First-principles data

| crystal | symmetry | system | theory | lowest optical phonon frequency at Γ (imaginary shown as negative) [cm⁻¹] |
|---|---|---|---|---|
| Cu4 Ti3 | I4/mmm | +0.5% uniaxial strain along [001] | DFT-PBEsol | 115.9 |